Computed values

Ni substituting for Ru at the Σ3 (111)[1-10] symmetric tilt grain boundary in CsCl-type RuAl, one solute atom per 0.62 nm²
functional: GGA-PBEsol
remark: not checked against measurements
solute segregation energy to the energetically preferred site from a substitutional site in bulk RuAl (negative if bound): 0.09 eV